First-principles data

[r2SCAN meta-GGA] Ca7TaSi2N9 (P21/m): electron mass (along b) = 0.36 m_e, electron mass (at 5° from [10−1]) = 0.85 m_e, electron mass (at 17° from [101]) = 2.6 m_e
[r2SCAN meta-GGA] orthorhombic Mg6InSn5 (Immm): reflectance (450 nm) = 73 %, reflectance (550 nm) = 77 %, reflectance (633 nm) = 67 %, reflectance (650 nm) = 67 %
[r2SCAN meta-GGA] Np2O2BrCl (P4mm): nearest neighbours (Np–O) = 2.35 Å, nearest neighbours (Np–Cl) = 3.13 Å, nearest neighbours (Np–Br) = 3.21 Å
[r2SCAN meta-GGA] monoclinic Pd8In2Sb (C2/m): states at Fermi level with spin-orbit coupling = 0.42 per eV per atom
[r2SCAN+rVV10] RbHoGeS3 (P21/m): distance to the next valence band = 0.70 eV
[r2SCAN meta-GGA] monoclinic Sc4GaAsTe2 (P2/m) (remark: metallic, and in good metals electrons carry most of the heat): bulk over shear modulus = 1.71, longitudinal sound speed = 4.96 km/s, transverse sound speed = 2.84 km/s, mean sound speed = 3.16 km/s, Debye temperature = 329 K, minimum lattice thermal conductivity = 0.73 W/(m K)
[r2SCAN meta-GGA] tetragonal MgRu2As2 (I4/mmm) (remark: metallic, and in good metals electrons carry most of the heat): bulk over shear modulus = 3.48, longitudinal sound speed = 5.07 km/s, transverse sound speed = 2.31 km/s, mean sound speed = 2.61 km/s, Debye temperature = 302 K, minimum lattice thermal conductivity = 0.82 W/(m K)
[r2SCAN meta-GGA] rhombohedral Ba6PtAu2In (R3): electrons per atom (filled shells, In 5s) = 1.8, band centre from the Fermi level (filled shells, In 5s) = -5.03 eV, electrons per atom (filled shells, In 5p) = 3.0, band centre from the Fermi level (filled shells, In 5p) = -0.79 eV
[r2SCAN meta-GGA] PbFCl-type LaSF: mean electron effective mass = 0.49 electron masses
[r2SCAN+U] Li2CoCl4 (P2/m): mean electron effective mass = 38.00 electron masses
[r2SCAN+rVV10] cubic Fr2LiLaI6 (Fm-3m): volume = 44.5 Å³ per atom
[r2SCAN meta-GGA] Ca2AgZn6 (Fm-3m): calculated band gap = 0.00 eV